{"compound": "Ni3In2Bi", "space_group": "P6/mmm", "method": "SCAN+rVV10", "DOS within ~0.2 eV of EF [states/eV per atom]": 0.654}